Computed values

[DFT-PBEsol] P42/nmc tetragonal HfO2 containing 6.25% cerium on the metal sites, in-plane lattice fixed to the polar phase's (111) plane at -3% biaxial strain, most stable orientation of this phase, one Hf30Ce2O64 special quasirandom structure (remark: not checked against measurements; the tetragonal cell is distorted, and is tetragonal only on average): average high-frequency dielectric constant ε_∞ = 5.16
[r2SCAN+rVV10] HNMe2 adsorbed on Si0.5Ge0.5(100)-(2×1), with one Cl on each dimer atom, coverage 0.82 per nm², intact (remark: one random arrangement of the alloy; a bond of the surface opens): net Bader charge of the adsorbate = 0.22 e, E_vac(after adsorption) − E_vac(before adsorption) = -1.01 eV
[harmonic transition-state theory on RPBE//rev-vdW-DF2] SiHCl2* -> SiCl2* + H* on δ-Ni2Si(100) with Ni termination, in the b < a < c setting: log10(k_1/s⁻¹), forward step, T = 200 °C = 11.1, log10(k_1/s⁻¹), forward step, T = 300 °C = 11.5, log10(k_1/s⁻¹), forward step, T = 400 °C = 11.8, log10 k_b (s⁻¹ per site, unit coverages) at 300 °C = 12.5
[r2SCAN+rVV10] a shorted capacitor of wurtzite Al0.67Sc0.33N (0001) between Zr(0001) electrodes, 8 cation planes thick, ordered alloy with zigzag chains of the rarer cation, hcp Zr strained to fit the film, single domain (remark: not checked against measurements; an interface reacted): out-of-plane electric field in the film (negative when opposite to the polarization) = 0.2 MV/cm
[r2SCAN+rVV10] polar orthorhombic (Pca21) HfO2 with Sc on 12.5% of the cation sites and F on 6.25% of the anion sites, stress-free, one quasi-random Hf28Sc4O60F4 cell, single domain, axis 1 the long one and 3 along the polarization as counted from fluorite (remark: not checked against measurements): elastic constant C44 = 92 GPa, elastic constant C55 = 93 GPa, elastic constant C66 = 129 GPa
[RPBE ΔSCF on r2SCAN+rVV10 geometries] Ru(0001) surface with a 1/4 ML p(2×2) oxygen adlayer in hcp hollow sites, N atom (bonded to 2 C and Mo; N-C 1.45 to 1.46 Å, N-Mo 2.00 Å) of intact adsorbed Mo(NMe2)4, coverage 0.99 × 10¹⁴ cm⁻² (remark: its lab check passed, but had no case like this; partly dissociated, with a bond stretched by over 18%): nitrogen 1s electron binding energy below the Fermi level after calibration against a single experimental peak = 397.85 eV
[DFT-r2SCAN] Cu self-diffusion along the Σ13 (510)[001] symmetric tilt grain boundary in fcc Cu (remark: this method missed its lab check; may depend on the cell's width): Cu self-interstitial E_m ∥ [1-50] = 1.70 eV
[DFT-HSE06] wurtzite AlN with Lu on 4.17% of the cation sites, stress-free, one quasi-random Al46Lu2N48 cell (remark: the same calculation in r2SCAN+rVV10 missed its lab check): thickness-extensional coupling factor squared, k_t² = 8.0 %
[r2SCAN ΔSCF] CuAu-type In0.5Ga0.5As, (C_As–C_As) defect complex, In and Ga in alternate (001) planes (the real alloy is mostly random), charge +2, atom: In with 2 C at 2.64 to 3.11 Å, 2 As at 2.70 to 2.80 Å and 1 In at 3.07 Å, 2.0 Å from the defect (remark: such values missed their lab check, which had only other elements; one k-point can split like atoms by about 0.3 eV): ΔBE(In 3d) vs. defect-free bulk = 0.74 eV, In 3d initial-state CLS vs. defect-free bulk = 0.75 eV, final-state contribution to the In 3d core-level shift relative to the perfect crystal = -0.01 eV
[DFT-HSE06] near-interface Si_C in SiO2/4H-SiC (polar faces), interface 1: SiO2 on Si-face 4H-SiC(0001), depth in SiC: 3.8 Å, nearest neighbors of site: 4 Si (remark: one site in one model; shallow levels aren't counted): most stable defect charge state at the valence-band edge of 4H-SiC = 1 e, equilibrium defect charge with E_F aligned to the bottom of the conduction band of 4H-SiC = 0.00 e
[transition-state theory on HSE06-D3(BJ)//r2SCAN+rVV10 with a ωB97M-V cluster correction] OH-functionalized amorphous SiO2 at 4.1 OH/nm², etch step (*O)3SiF + CH3F(g) → (*O)2SiF2 + *OCH3 (CH3F breaking the Si-O back bond), at the silicon atom that originally has one 1.58 Å Si-F bond and 1.60, 1.61 and 1.63 Å Si-O bonds, losing the 1.63 Å bond, 1.45 nm² per cell (remark: r2SCAN+rVV10 missed its lab check on barriers; one patch of a glass that a learned potential made; one site of one small amorphous model; the reference surface relaxed to a lower form; the surface is metastable, as it has a lower form): decadic logarithm of the barrier-crossing frequency per vacant site in s⁻¹ from the gas at 1 Torr and 25 °C = -36.7, decadic logarithm of the barrier-crossing frequency per vacant site in s⁻¹ from the gas at 1 Torr and 250 °C = -20.0, decadic logarithm of the barrier-crossing frequency per vacant site in s⁻¹ from the gas at 1 Torr and 600 °C = -10.8, log10 of the forward rate constant (s⁻¹) at 25 °C, starting from the adsorbed reactant = -32.4, log10 of the forward rate constant (s⁻¹) at 250 °C, starting from the adsorbed reactant = -13.5, log10 of the forward rate constant (s⁻¹) at 600 °C, starting from the adsorbed reactant = -3.4
[HSE06 (relaxed in HSE06)] self-trapped holes (peroxide, charge state +2) in amorphous In-Ga-O (In:Ga = 3:1), on atoms within a few Å of an O site at the VBM, initially bonded to Ga (1.81 Å), In (2.08 Å) and In (2.09 Å) (remark: a learned potential made the glass; not checked against measurements, and a related check on crystals missed; one site in one model): correlation energy U including structural relaxation = -0.67 eV
[ωB97M-V//ωB97X-D3(BJ)] gaseous GaMe2(CH2Ph), name: (benzyl)dimethylgallium: Ga 4p AO contribution to the excess-electron MO (optimized anion) = 56 %, Ga 4s AO contribution to the excess-electron MO (optimized anion) = 14 %, C 2p AO contribution to the excess-electron MO (optimized anion) = 13 %, H 1s AO contribution to the excess-electron MO (optimized anion) = 6 %, excess-electron orbital weight outside the occupied free-atom shells (relaxed anion) = 7 %, r_rms (added-electron orbital, anion at its optimized geometry) = 2.5 Å
[r2SCAN+rVV10] SiH4 adsorbed on bare β-Si3N4(10-10), coverage 0.76 per nm², intact (remark: at best metastable, as a reacted form is lower in r2SCAN+rVV10): net Bader charge of the adsorbate = 0.04 e, E_vac(after adsorption) − E_vac(before adsorption) = -0.82 eV
[ωB97M-V//r2SCAN+rVV10] GaN(0001) with three Cl for every four top Ga atoms and adsorbed HF, undissociated, 0.95 molecules/nm² (remark: not checked against measurements; distant slab atoms move, so it may depend on the cell's size; the slab has an unscreened polarization field): E_ads (negative for stable adsorption) = -0.43 eV
[B2GP-PLYP-D3(BJ)//ωB97X-D3(BJ)] gas-phase dissociation HfCp2Me2 → HfCp2Me + CH3 (remark: not checked against measurements): bond dissociation energy at 0 K = 2.91 eV
[r2SCAN+rVV10] short-circuited Ru(0001)/Pca2_1-Hf0.5Zr0.5O2(111)/Ru(0001) heterostructure, 6 cation planes thick, ordered alloy, hcp Ru strained to fit the film, abrupt single-domain model, polarization counted from cubic fluorite, with 1/2 O added for each outermost cation at its top interface, polarized toward the top interface, at the interface that the polarization points away from (remark: not checked against measurements): areal density of contacts between oxygen in the film and ruthenium in the electrode = 11.0 per nm², min. contact length (film O to electrode Ru) = 1.98 Å, average O–Ru contact length (O in the film, Ru in the electrode) = 2.17 Å, areal density of contacts between zirconium in the film and ruthenium in the electrode = 17.7 per nm², min. contact length (film Zr to electrode Ru) = 2.97 Å, average Zr–Ru contact length (Zr in the film, Ru in the electrode) = 3.46 Å
[RPBE//PBE0-D3(BJ)] gas-phase reaction SiCl2I2 → SiCl2 + I2 (remark: not checked against measurements): ΔH_rxn at 298 K = 230.8 kJ mol⁻¹
[DFT-r2SCAN] amorphous In-Zn-O with In:Zn = 1:5, Zn atom (neighbours O at 1.84, 1.87 and 1.92 Å; nearest metal Zn at 2.89 Å; 2.66 Å from the defect) at an O vacancy (charge +2; the missing O was bonded to 3 In and 2 Zn; nearest metals In at 2.5 Å, In at 2.5 Å, Zn at 2.5 Å, In at 2.6 Å and Zn at 2.7 Å) (remark: not checked against measurements; a learned potential made the glass; without the cell's charged background, about 0.2 eV higher per unit of positive charge; with the core hole its sign may differ): initial-state chemical shift of the Zn 1s binding energy from its mean in the defect-free film = 0.78 eV, initial-state Zn 1s core-level binding energy shift relative to the same atom in the defect-free structure = 0.98 eV
[scalar-relativistic r2SCAN] pair of neutral Br and Zr atoms in vacuum, unrestricted formalism, lowest electronic state obtained: total spin squared ⟨S²⟩ at an interatomic distance of 1.3 Å = 3.76, total spin squared ⟨S²⟩ at an interatomic distance of 1.4 Å = 3.76, total spin squared ⟨S²⟩ at an interatomic distance of 1.5 Å = 1.32, total spin squared ⟨S²⟩ at an interatomic distance of 1.6 Å = 1.26, total spin squared ⟨S²⟩ at an interatomic distance of 1.8 Å = 1.27, total spin squared ⟨S²⟩ at an interatomic distance of 2 Å = 1.35
[harmonic transition-state theory on optB88-vdW//rev-vdW-DF2] reaction Mo((CH3)3CN)(N(CH3)2)2* → Mo((CH3)3CN)(N(CH3)2)* + N(CH3)2* on Mo(111) (remark: the same calculation in rev-vdW-DF2 missed its lab check on barriers): log10(k_1/s⁻¹), forward step, T = 200 °C = 10.6, log10(k_1/s⁻¹), forward step, T = 300 °C = 10.9, log10(k_1/s⁻¹), forward step, T = 400 °C = 11.2, log10 k_b (s⁻¹ per site, unit coverages) at 300 °C = 5.1
[DFT-PBEsol] N solute at the Σ5(210)[001] STGB in fcc Rh, 1 solute atom per 0.81 nm² (remark: the same calculation in r2SCAN missed its lab check): segregation energy at the most stable site, relative to an interstitial site in bulk Rh (negative = favorable segregation) = -1.23 eV
[PBEsol ΔSCF on r2SCAN geometries] ZrSiO4 (space group I41/amd), F on O's site, charge +1, atom: Si with 3 O at 1.59 Å and 1 F at 1.68 Å, 1.7 Å from the defect (remark: such values missed their lab check; the frozen core may make Si's shifts 10 to 20% too large): ΔBE(Si 2p) vs. defect-free bulk = 1.18 eV
[ωB97M-V/SMD//B3LYP-D4] the aqueous cleavage of the Si-Si bond of SiH2(OH)-SiF3 (a cluster model of silicon) by F⁻, 3 further explicit waters, etchant at 1 mol/L, associative path (remark: this method missed its lab check): ΔG of the reactant complex vs. separated reactants (25 °C) = 15.6 kJ mol⁻¹, Gibbs free energy of the first transition state (Si-F bond formation) relative to the separated reactants at 25 °C = 24.8 kJ mol⁻¹, free-energy difference at 25 °C (first intermediate, an adduct, minus separated reactants) = -7.2 kJ mol⁻¹, ΔG_TS2 (Si-Si breaking, T = 25 °C, relative to the free reactants) = -2.7 kJ mol⁻¹, Gibbs free energy of the second intermediate (bond cleaved, new group on the central atom) relative to the separated reactants at 25 °C = -14.7 kJ mol⁻¹, Gibbs free energy of intermediate 3 (bond cleaved, new group on the central atom) relative to the separated reactants at 25 °C = -9.4 kJ mol⁻¹